Computed values

compound	method	remark	result
NiPt on amorphous ZrO2	r2SCAN meta-GGA	a learned potential made the glass	vacuum work function of the separated metal slab 4.81 eV; rigid work of separation 1.80 J m⁻²
ReTi–ZrO$_{2}$ interface	r2SCAN meta-GGA	a learned potential made the glass	vacuum work function of the separated metal slab 3.70 eV; rigid work of separation 3.92 J m⁻²
Y on amorphous Al2O3	r2SCAN meta-GGA	a learned potential made the glass	vacuum work function of the separated metal slab 3.01 eV
IrRh on amorphous Al2O3	r2SCAN meta-GGA	a learned potential made the glass	vacuum work function of the separated metal slab 4.86 eV; rigid work of separation 1.40 J m⁻²
Ba–ZrO$_{2}$ interface	r2SCAN meta-GGA	a learned potential made the glass	vacuum work function of the separated metal slab 2.36 eV
LaTa on amorphous Al2O3	r2SCAN meta-GGA	a learned potential made the glass	vacuum work function of the separated metal slab 2.72 eV; rigid work of separation 2.72 J m⁻²
HfRe–HfO$_{2}$ interface	r2SCAN meta-GGA	a learned potential made the glass	vacuum work function of the separated metal slab 3.53 eV; rigid work of separation 3.54 J m⁻²
Pt$_{3}$Al–HfO$_{2}$ interface	r2SCAN meta-GGA	a learned potential made the glass	vacuum work function of the separated metal slab 4.90 eV; rigid work of separation 2.02 J m⁻²
AlCa–ZrO$_{2}$ interface	r2SCAN meta-GGA	a learned potential made the glass	vacuum work function of the separated metal slab 2.83 eV; rigid work of separation 2.51 J m⁻²
Mg3Ca on amorphous Al2O3	r2SCAN meta-GGA	a learned potential made the glass	vacuum work function of the separated metal slab 2.92 eV
Rh$_{3}$Al–ZrO$_{2}$ interface	r2SCAN meta-GGA	a learned potential made the glass	vacuum work function of the separated metal slab 4.51 eV; rigid work of separation 2.10 J m⁻²
AlPt–Al$_{2}$O$_{3}$ interface	r2SCAN meta-GGA	a learned potential made the glass	vacuum work function of the separated metal slab 4.43 eV; rigid work of separation 1.78 J m⁻²
Ir$_{3}$Hf–ZrO$_{2}$ interface	r2SCAN meta-GGA	a learned potential made the glass	vacuum work function of the separated metal slab 4.09 eV; rigid work of separation 3.14 J m⁻²
TaSi$_{3}$–HfO$_{2}$ interface	r2SCAN meta-GGA	a learned potential made the glass	vacuum work function of the separated metal slab 4.57 eV; rigid work of separation 1.81 J m⁻²
Y$_{3}$Ir–Al$_{2}$O$_{3}$ interface	r2SCAN meta-GGA	a learned potential made the glass	vacuum work function of the separated metal slab 2.87 eV
HfSb on amorphous HfO2	r2SCAN meta-GGA	a learned potential made the glass	vacuum work function of the separated metal slab 4.00 eV; rigid work of separation 1.35 J m⁻²
Au on amorphous ZrO2	r2SCAN meta-GGA	a learned potential made the glass	vacuum work function of the separated metal slab 5.14 eV; rigid work of separation 0.396 J m⁻²
Al$_{3}$Pt–HfSiO$_{4}$ interface	r2SCAN meta-GGA	a learned potential made the glass	vacuum work function of the separated metal slab 4.17 eV; rigid work of separation 1.25 J m⁻²
Ir$_{3}$In–Al$_{2}$O$_{3}$ interface	r2SCAN meta-GGA	a learned potential made the glass	vacuum work function of the separated metal slab 4.40 eV; rigid work of separation 0.878 J m⁻²
Pt3Au on amorphous HfO2	r2SCAN meta-GGA	a learned potential made the glass	vacuum work function of the separated metal slab 5.28 eV; rigid work of separation 1.13 J m⁻²
Ir3Ti on amorphous HfO2	r2SCAN meta-GGA	a learned potential made the glass	vacuum work function of the separated metal slab 4.19 eV; rigid work of separation 2.60 J m⁻²
NbTa on amorphous HfSiO4	r2SCAN meta-GGA	a learned potential made the glass	vacuum work function of the separated metal slab 3.71 eV; rigid work of separation 2.15 J m⁻²
AuCo–HfO$_{2}$ interface	r2SCAN meta-GGA	a learned potential made the glass	vacuum work function of the separated metal slab 4.93 eV; rigid work of separation 0.732 J m⁻²
Pt$_{3}$Ir–HfO$_{2}$ interface	r2SCAN meta-GGA	a learned potential made the glass	vacuum work function of the separated metal slab 5.30 eV; rigid work of separation 1.53 J m⁻²